Computed values

## Mg$_4$Ge$_2$Te$_3$ in No. 194, (11$\bar{2}$1) surface plane
r²SCAN+rVV10 results
γ$_{surf}$: 0.64 J/m^2